DFT results

Compound, Symmetry, Case, Method, Remark, Result, measured
ruthenium phosphide RuP3, No. 15, -, r2SCAN+rVV10, -, density 5.29 g/cm³; cohesive energy 4.88 eV/atom, -
calcium scandium aluminum antimonide Ca3ScAlSb4, No. 5, -, r²SCAN, -, volume 31.2 Å³/atom, -
Rh-Cu-Al compound Rh3CuAl4, No. 123, (104) surface plane, r²SCAN, -, work function 4.86 eV, -
potassium iron bromide KFeBr3, No. 62, -, a study of an altermagnet's splitting in HSE06 (with r2SCAN+U+rVV10's k-mesh correction), from a coarse k-mesh, mean altermagnetic splitting in HSE06 0.005 eV, -
Ag2InGe, Pmma, -, r²SCAN, -, volume 20.4 Å³/atom, -
potassium lithium germanide K3LiGe4, No. 62, -, r²SCAN, -, volume 30.8 Å³/atom, -
PdIn2SiSe6, No. 13, -, r2SCAN+rVV10, -, volume 25.8 Å³/atom, -
ScGe3As5, No. 11, -, r2SCAN+rVV10, -, volume 24.4 Å³/atom, -
As2TeS2, Cc, -, HSE06, -, computed least direct gap 0.97 eV; computed band gap with spin-orbit coupling 0.86 eV, -
LiZn2O2F, No. 36, -, derived from G₀W₀@HSE06, -, widening of HSE06's gap by G0W0 1.40 eV, -
zirconium tungsten oxide Zr2WO7, No. 1, -, r2SCAN+rVV10, -, density 6.52 g/cm³; energy above competing phases 191 meV/atom; cohesive energy 7.05 eV/atom, -
Bi2TeO6, No. 64, -, HSE06, -, computed least direct gap 2.86 eV, -
sodium copper nickel oxide NaCuNi3O8, No. 194, -, r2SCAN+U, -, shear modulus 39 GPa; Young's modulus 99 GPa, -
bismuth nickel oxide Bi3NiO6, No. 14, -, r2SCAN+U+rVV10, -, computed band gap 0.10 eV, -
KGe3N3, No. 12, -, r²SCAN, -, volume 16.7 Å³/atom, -
lithium zinc gallium sulfide Li3ZnGaS4, No. 8, NSP calculation, r²SCAN, -, formation energy -1.19 eV/atom, -
CoNiPd2, P4/mmm, -, r²SCAN, -, magnetic moment 0.89 μB/atom, -
lithium nickel rhodium boride Li2NiRh5B2, No. 127, (310) surface plane, r²SCAN, -, surface energy 1.83 J/m2, -
FeBeSi, P63/mmc, -, r²SCAN, -, volume 9.9 Å³/atom, -
Mn-Pd-Pt compound Mn4Pd3Pt, No. 139, -, r²SCAN, -, density 10.38 g/cm³; energy above competing phases -4 meV/atom; cohesive energy 4.47 eV/atom; states at Fermi level 0.10 per eV per atom, -
FeRhAl2, P4/nmm, (001) surface, r²SCAN, -, work function 2.97 eV, -
niobium iron boride Nb3Fe3B, No. 227, -, r²SCAN, -, magnetic moment 0.85 μB/atom, -
In2Ta2O5, Pm, -, r²SCAN, -, volume 17.3 Å³/atom, -
yttrium manganese telluride YMnTe3, No. 63, -, HSE06+D3, -, formation energy -1.15 eV/atom, -
dicobalt nitride, No. 58, -, r²SCAN, -, density 7.97 g/cm³; cohesive energy 4.56 eV/atom; states at Fermi level 0.299 per eV per atom, density = 7.66 g/cm³ (X-ray density)
NaTlRhMo2O3(PO4)3, No. 1, -, r2SCAN+U, -, largest atomic moment 0.79 μB; magnetisation 0.00 T; lead of parallel spins over the best other order -42.6 meV per magnetic atom, -
manganese iridium silicide MnIrSi, No. 189, -, r²SCAN, -, largest atomic moment 3.78 μB; magnetisation 1.09 T; size of the spin polarisation at Fermi level 38 %; lead of parallel spins over the best other order 14 meV per magnetic atom, "MnIrSi (Pnma): ordered moment = 3.8 μB (for Mn, non-collinear cycloidal magnetic structure, neutron scattering)"
sodium copper oxide Na2Cu3O4, No. 62, -, r²SCAN, the magnetic order is undecided, largest atomic moment 0.54 μB; magnetisation 0.11 T; size of the spin polarisation at Fermi level 71 %; lead of parallel spins over the best other order 1 meV per magnetic atom, -
barium zinc selenide Ba2Zn3Se5, No. 139, -, r²SCAN, the magnetic order is undecided, largest atomic moment 0.15 μB; magnetisation 0.01 T; size of the spin polarisation at Fermi level 80 %; lead of parallel spins over the best other order 0.0 meV per magnetic atom, -
Pt8ReO4(PO4)(SO4)6, No. 3, -, HSE06, -, computed band gap with spin-orbit coupling 1.33 eV, -
Hf-Zr-Pt compound HfZrPt6, No. 166, -, r²SCAN, -, shear modulus 108 GPa; Young's modulus 282 GPa, -
MoPO4, No. 62, -, r²SCAN, -, formation energy -2.14 eV/atom, -